Crystal	Symmetry	Case	Functional	Remark	Result
wurtzite AlN alloyed with Nd at 25% of the cation sites	-	stress-free, one quasi-random Al36Nd12N48 cell, single domain	DFT-LDA	the same calculation in r2SCAN+rVV10 missed its lab check	piezoelectric strain coefficient d33 10.0 pm/V; piezoelectric strain coefficient d31 -4.9 pm/V; piezoelectric strain coefficient d15 -8.6 pm/V; effective piezoelectric coefficient d33,f of a clamped film along c 5.91 pm/V
Ag	Fm-3m	free-standing 1.19 nm thick (111) film, 5 atomic layers, 300 K, current along [10-1]	RPBE on rescaled r2SCAN geometries	not checked against measurements	width-normalised ballistic conductance for a chemical potential shift of -0.2 eV 13.2 G₀/nm; width-normalised ballistic conductance for a chemical potential shift of -0.1 eV 13.6 G₀/nm; width-normalised ballistic conductance for a chemical potential shift of +0.1 eV 13.9 G₀/nm; width-normalised ballistic conductance for a chemical potential shift of +0.2 eV 13.9 G₀/nm
bond scission of adsorbed RuH(PF2)2 that gives Ru(PF2)2* and H* on ruthenium (0001)	-	-	r2SCAN+rVV10//rev-vdW-DF2	this method puts whole depositions too far uphill	ΔE of reaction with adsorbates at infinite separation -0.22 eV
hydroxylated monoclinic HfO2(-111) with 2.3 terminal and 2.3 bridging OH/nm²	-	reaction O-H* + SiH2(NEt2)2 → O-SiH2(NEt2)* + HNEt2 (first ligand exchange), 1.31 nm² cell	transition-state theory on ωB97M-V//r2SCAN+rVV10	r2SCAN+rVV10 missed its lab check on barriers; a barrierless path may exist; a higher saddle may lie on the way; a lower path may exist; the products lie above the transition state; the reference surface relaxed to a lower form	log10 of the rate constant in s⁻¹ from the adsorbed state at 100 °C 9.4; log10 of the rate constant in s⁻¹ from the adsorbed state at 200 °C 10.0; log10 of the rate constant in s⁻¹ from the adsorbed state at 300 °C 10.4; log10 of the rate constant in s⁻¹ from the adsorbed state at 400 °C 10.7
W(110) (clean surface)	-	methoxo(methyl)bis(methylcyclopentadienyl)hafnium adsorbed on a full inhibitor layer of 3-hexyne (bound by hexyne → C6H9* + ½ H2; 3.4 per nm²), less one molecule per cell,, 1.48 nm² cell	r2SCAN+rVV10	not checked against measurements	adsorption energy of the intact molecule, negative when bound -0.97 eV
isolated N⁰–Mn⁰ atom pair	-	lowest electronic state found, head-on collision, by centre-of-mass energy	scalar-relativistic r2SCAN	not checked against measurements	apsis of the collision at 1 eV 1.233 angstrom; apsis of the collision at 3 eV 1.175 angstrom; apsis of the collision at 10 eV 1.057 angstrom; apsis of the collision at 30 eV 0.899 angstrom; apsis of the collision at 100 eV 0.708 angstrom; apsis of the collision at 300 eV 0.538 angstrom
wurtzite AlN with B on 8.33% of the cation sites, with the dopants confined to every second basal plane	-	stress-free, Al44B4N48 cell	HSE06 on r2SCAN+rVV10 geometries	this method missed its lab check	theoretical E_gap (counting any defect levels) 5.70 eV
bare Rh(111) slab	-	C atom (bonded to 2 F and C, and to Rh of the surface; one of 2 alike) of intact adsorbed hexafluorobutadiene, coverage 1.01 per nm²	r2SCAN ΔSCF on r2SCAN+rVV10 geometries	not checked against measurements	C 1s core-level shift (CLS) referenced to C with 2 F and one C as neighbors in the free C4F6 molecule, with the surface's pre-adsorption work function added -3.77 eV; initial-state contribution to the C 1s core-level shift relative to C bonded to 2 F and C in gas-phase C4F6 (work function of the adsorbate-free surface added) -0.71 eV; final-state contribution to the C 1s core-level shift relative to C bonded to 2 F and C in gas-phase C4F6 after adding the work function of the adsorbate-free surface -3.06 eV
4H-SiC	-	Mg-for-Si substitution next to an As-for-Si substitution, 4H polytype, charge +1, Cs symmetry, local vibrational mode: the 3rd highest of 4, mostly of atoms other than the defect's Mg, in a phonon gap	r2SCAN meta-GGA	-	squared amplitude of the normalized mass-weighted eigenvector on a C atom 2.10 Å from the defect Mg 0.58; squared amplitude of the normalized mass-weighted eigenvector on a Si atom close to the defect 0.07; fractional contribution of the defect's magnesium atom to the kinetic energy of the mode 0.04
the reaction Ta(CH3)3Cl2* + AlI2* → Ta(CH3)3Cl* + AlClI2* on Al-terminated Al3Ta(110)	-	-	harmonic transition-state theory on rev-vdW-DF2	this method missed its lab check on barriers; an adsorbed state has a lower form, perhaps behind a barrier; only an estimate, as no saddle converged	log10 of the forward rate constant in site⁻¹ s⁻¹ at 200 °C and unit coverages 10.0; log10 of the forward rate constant in site⁻¹ s⁻¹ at 300 °C and unit coverages 10.5; log10 of the forward rate constant in site⁻¹ s⁻¹ at 400 °C and unit coverages 10.9
an isolated pair of neutral B and I atoms	-	lowest electronic state found, relative to the separate atoms	scalar-relativistic Hartree-Fock	not checked against measurements	interaction potential at an internuclear distance of 0.2 Å 5139.1 eV; interaction potential at an internuclear distance of 0.25 Å 3216.8 eV; interaction potential at an internuclear distance of 0.3 Å 2123.4 eV; interaction potential at an internuclear distance of 0.35 Å 1476.9 eV; interaction potential at an internuclear distance of 0.4 Å 1072.2 eV; interaction potential at an internuclear distance of 0.45 Å 800.7 eV
amorphous GaZnO_x (Ga/Zn = 1/5)	-	O atom (bonded to 4 Zn; 3.14 Å from the defect) at an O vacancy holding one H (charge -1; as H on metal; the missing O was bonded to 4 Zn; nearest metals Zn at 1.8 Å, Zn at 1.8 Å, Zn at 2.2 Å, Zn at 2.7 Å and Zn at 3.3 Å)	r2SCAN meta-GGA	not checked against measurements; a learned potential made the glass; metals trap two of the electrons, and in HSE06 such forms are almost never as stable as charge +1; without the cell's charged background, about 0.2 eV higher per unit of positive charge; with the core hole its sign may differ	ΔEB(O 1s, initial state) with respect to the pristine-film O average 0.25 eV; defect-induced initial-state shift in the O 1s binding energy of the same atom 0.12 eV
Cu2O(100) with 5.6 bridging OH per nm² (a model of copper's native oxide)	-	reaction C4H12NSi* + H2O → C4H13NOSi + H* at a full inhibitor layer of bis(dimethylamino)dimethylsilane (bound by SiMe2(NMe2)2 + H* → SiC4H12N* + C2H7N; 1.4 per nm²), 1.43 nm² cell	r2SCAN+rVV10	-	QTAIM charge of the reacting Si atom at the transition state 3.09 e; QTAIM charge of the reacting H atom at the transition state 0.62 e
a shorted capacitor of wurtzite GaN (0001) between WSi2(110) electrodes	-	8 cation planes thick, tetragonal WSi2 strained to fit the film, abrupt single-domain model, planes counted from the interface that the polarization points away from	r2SCAN+rVV10	not checked against measurements; the electrode is strained by up to 6.1%; an electrode reconstructed	out-of-plane polar displacement of cations relative to anions in cation layer 7 0.65 angstrom; out-of-plane polar displacement of cations relative to anions in cation layer 8 0.70 angstrom
cubic diamond (C)	-	substitutional Ce, charge +2, no free-carrier scattering, 1e20 defects/cm³	PBEsol (partly with r2SCAN force constants) + T-matrix and Boltzmann transport	the same calculation in r2SCAN missed its lab check on dopants that give free carriers; from a small supercell, whose images affect the defect strongly	LTC at room temperature with the defect modelled solely by its mass difference ΔM 513 W/m-K; κL (300 K, defect IFC perturbation only) 749 W/m-K
SiHBr3 adsorbed on tetragonal MoSi2(110) with mixed Mo/Si termination	-	-	rev-vdW-DF2	-	shortest adsorbate-to-substrate Br–Mo bond distance 2.70 angstrom; shortest Si(adsorbate)–Si(surface) bond length 2.44 angstrom; max. Br-Si bond length (adsorbate) 2.50 angstrom; adsorbate Si–H bond length 1.50 angstrom
the reaction Al(CH3)3Cl* + Cu* → Al(CH3)2Cl* + Cu(CH3)* on Al-terminated θ-CuAl2(001)	-	-	harmonic transition-state theory on rev-vdW-DF2	this method missed its lab check on barriers; the surface itself rearranges; the saddle is only one stage's, and another may be higher; DFT didn't follow the whole path	log10 of the forward rate constant in site⁻¹ s⁻¹ at 200 °C and unit coverages 10.0; log10 of the forward rate constant in site⁻¹ s⁻¹ at 300 °C and unit coverages 10.6; log10 of the forward rate constant in site⁻¹ s⁻¹ at 400 °C and unit coverages 11.0
electron-impact ion-pair formation from gas-phase C6HF5 giving C6F5⁺ and H⁻	-	parent molecule: pentafluorobenzene	r2SCAN-D4//ωB97X-D3(BJ)	not checked against measurements; a ground state's spin is unsure	Eth (thermochemical, 0 K) 13.52 eV
the reaction TiI4* + SiH3* → TiI3* + SiH3I* on Si/Ti-terminated Ti5Si3(0001)	-	-	r2SCAN+rVV10//rev-vdW-DF2	the same calculation in rev-vdW-DF2 missed its lab check; run without spin, with rev-vdW-DF2's change with spin added; the program warned about an electronic state	Ea relative to separately adsorbed reactants 1.14 eV
dissociation of PtCl3⁻ into PtCl2 and Cl⁻ in the gas phase	-	-	ωB97M-V//ωB97X-D3(BJ)	not checked against measurements	E_diss at 0 K 2.52 eV
Al/Sc-terminated Al3Sc(111) with one Sc atom 4.9 Å below the surface replaced by O	-	O relaxes off the site	RPBE on rescaled rev-vdW-DF2 geometries	the same calculation in rev-vdW-DF2 missed its lab check on pure metals	substitution energy of O for Sc (O referenced to gas-phase H2O minus H2, Sc to solid Sc) 2.06 eV
hexagonal La2O3	P-3m1, No. 164	O vacancy, on the O site with 4 La neighbours at a mean 2.39 Å, net spin 0 μB at charge +2 and 1 μB at charge +1, in a metastable form at charge +1	DD-r2SCAN	such values missed their lab check	Eem for electron capture at q = +2 (vertical, if radiative) 0.69 eV; vertical optical ionization energy, electron to the conduction band, initial charge state +1 2.96 eV
GaAs (F-43m) with Si replacing 1.56% of the Ga atoms (3.4×10²⁰ cm⁻³)	-	periodic array of neutral dopants, at the undoped r2SCAN lattice, no spin-orbit coupling	TASK on r2SCAN geometries	not checked against measurements	free-electron count per dopant 1
a-InGaZnO4 at a low density of 5.53 g/cm³	-	Ga atom (bonded to 4 O at 1.82 to 1.90 Å) (the lower in coupling of 2 such), defect-free, quenched sample 7	r2SCAN meta-GGA	such values missed their lab check; a learned potential made the glass	nuclear quadrupole coupling constant C_Q of ⁷¹Ga -18.4 MHz; asymmetry parameter of the nuclear quadrupole interaction 0.85
Pt(111) (clean surface)	-	reaction MoCl5 → MoCl4* + Cl* at a full inhibitor layer of bis(dimethylamino)dimethylsilane (bound by SiMe2(NMe2)2 → SiC6H17N2* + ½ H2; 1.2 per nm²), less one molecule per cell,, 1.67 nm² cell, gas at 10 Pa	transition-state theory on rev-vdW-DF2//r2SCAN+rVV10	not checked against measurements; with estimated vibrations	log10(k_rev/s⁻¹) at 400 °C 11.4
gaseous Ru(Me-amd)2	-	name: bis(N,N'-dimethylacetamidinato)ruthenium	ωB97M-V//ωB97X-D3(BJ)	a ground state's spin is unsure	energy change of the cation on relaxation from the neutral geometry -0.18 eV
adsorbate-free ZrN(100)	-	etch step HCl(g) → Cl (on 1 Zr) + H (on 1 N) (HCl splitting its H-Cl bond, starting over Zr and N), 1.36 nm² cell	r2SCAN+rVV10	-	ZPE(product) − ZPE(separated reactants) 0.12 eV
gaseous TaClBr2	-	name: dibromochlorotantalum	binary-encounter-Bethe (BEB) theory on Hartree-Fock orbitals with an ωB97M-V threshold	not checked against measurements; Hartree-Fock's electronic state may differ from DFT's; a ground state's spin is unsure	peak total electron-impact ionisation cross-section 15.1 Å²; electron kinetic energy at the ionisation cross-section peak (E_peak) 65 eV
MoSi2-type Zr2Pd	I4/mmm, No. 139	r2SCAN structure	r2SCAN + Boltzmann transport with a constant mean free path	not checked against measurements	relative resistivity change in a transverse magnetic field (orbital effect, averaged over three axes, B times mean free path of 100 T nm) 0.64 %; relative resistivity change in a transverse magnetic field (orbital effect, averaged over three axes, B times mean free path of 1000 T nm) 24 %; orbital contribution to the longitudinal magnetoresistance at Bλ = 100 T nm, averaged over x, y and z 0.32 %; orbital contribution to the longitudinal magnetoresistance at Bλ = 1000 T nm, averaged over x, y and z 13 %
In-substituted polar orthorhombic HfO2 with In on 6.25% of cation sites and 1.56% of the O sites vacant to compensate it	-	stress-free, one quasi-random Hf30In2O63 cell, uniform polarization reversal with the polar and spacer layers swapping roles	HSE06 on r2SCAN+rVV10 geometries	another path to the same state is lower	theoretical E_gap (at the transition state) 4.96 eV
monoclinic ZrO2(-111) hydroxylated to 4.5 bridged OH groups/nm²	-	Cl atom (in Cl2HHfO; bonded to Hf, and to Zr of the surface) of the adsorbed product of the step O-HfCl3* + H2O → O-HfCl2(OH)* + HCl (earlier: HfCl4 binds at O-H and loses Cl as HCl), coverage 0.75 per nm²	HSE06 ΔSCF on r2SCAN+rVV10 geometries	its lab check passed, but had no case like this; the product may have lower forms	binding energy Eb of the chlorine 2p3/2 level with respect to the vacuum level of the surface without adsorbates (calibrated to one measured line) 203.55 eV
alpha-quartz SiO2	P3221	Ir on Si's site, net spin 3 μB at charge 0 and 2 μB at charge -1, in a metastable form at charge -1	HISS	-	offset ΔQ of the potential energy curve minima for charge states 0 and -1 3.53 amu^½ Å; largest atomic displacement between the 0 and -1 charge states 0.42 angstrom